Computed values

Pt₄AuZn₅ (space group P4/mmm)
functional: DFT (r2SCAN)
Drude plasma energy ħΩ_p: 6.97 eV
vF,rms: 11.0 ×10⁵ m/s
resistivity–mean free path product (ρλ): 12.1 ×10⁻¹⁶ Ω m²
ħω_p,min: 6.42 eV
ωp,max: 7.96 eV
ρ × λ (best axis): 10.7 ×10⁻¹⁶ Ω m²

Tc2Cl8F (space group C2/m)
functional: r²SCAN+rVV10
Drude plasma energy ħΩ_p: 0.81 eV
vF,rms: 0.97 ×10⁵ m/s
resistivity–mean free path product (ρλ): 77.4 ×10⁻¹⁶ Ω m²
ħω_p,min: 0.03 eV
ωp,max: 1.28 eV
ρ × λ (best axis): 31.4 ×10⁻¹⁶ Ω m²

UNi₂Si₂ (space group I4/mmm)
functional: DFT (r2SCAN)
Drude plasma energy ħΩ_p: 3.34 eV
vF,rms: 3.34 ×10⁵ m/s
resistivity–mean free path product (ρλ): 16.7 ×10⁻¹⁶ Ω m²
ħω_p,min: 2.45 eV
ωp,max: 3.70 eV
ρ × λ (best axis): 13.4 ×10⁻¹⁶ Ω m²

Gd3Os2O10 (space group P-1)
functional: DFT (r2SCAN)
Drude plasma energy ħΩ_p: 0.51 eV
vF,rms: 0.81 ×10⁵ m/s
resistivity–mean free path product (ρλ): 164 ×10⁻¹⁶ Ω m²
ħω_p,min: 0.38 eV
ωp,max: 0.69 eV
ρ × λ (best axis): 97.6 ×10⁻¹⁶ Ω m²

HfPd₈Al₂ (space group Immm)
functional: DFT (r2SCAN)
Drude plasma energy ħΩ_p: 4.32 eV
vF,rms: 5.65 ×10⁵ m/s
resistivity–mean free path product (ρλ): 16.4 ×10⁻¹⁶ Ω m²
ħω_p,min: 3.89 eV
ωp,max: 4.71 eV
ρ × λ (best axis): 14.2 ×10⁻¹⁶ Ω m²

CaMgIn₅ (space group P4/mmm)
functional: DFT (r2SCAN)
Drude plasma energy ħΩ_p: 6.07 eV
vF,rms: 9.91 ×10⁵ m/s
resistivity–mean free path product (ρλ): 14.0 ×10⁻¹⁶ Ω m²
ħω_p,min: 5.65 eV
ωp,max: 6.27 eV
ρ × λ (best axis): 13.4 ×10⁻¹⁶ Ω m²

ZrRhCu (space group Imm2)
functional: DFT (r2SCAN)
Drude plasma energy ħΩ_p: 4.08 eV
vF,rms: 5.15 ×10⁵ m/s
resistivity–mean free path product (ρλ): 16.0 ×10⁻¹⁶ Ω m²
ħω_p,min: 3.45 eV
ωp,max: 5.09 eV
ρ × λ (best axis): 9.93 ×10⁻¹⁶ Ω m²

Ba₂ScPd₃As₄ (space group P4̄m2)
functional: DFT (r2SCAN)
Drude plasma energy ħΩ_p: 2.85 eV
vF,rms: 4.57 ×10⁵ m/s
resistivity–mean free path product (ρλ): 32.8 ×10⁻¹⁶ Ω m²
ħω_p,min: 0.97 eV
ωp,max: 3.42 eV
ρ × λ (best axis): 23.4 ×10⁻¹⁶ Ω m²